crystal  symmetry  functional  bulk modulus K [GPa]
Mg$_{3}$SbN  Pm$\bar{3}$m, cubic  r2SCAN  86
Hf$_{3}$GaN  Cmcm, orthorhombic  r2SCAN+rVV10  174
Mn$_{7}$PtN$_{2}$  P4/mmm, tetragonal  r2SCAN  128
Zn3Al2Te6  C2  r2SCAN+rVV10  42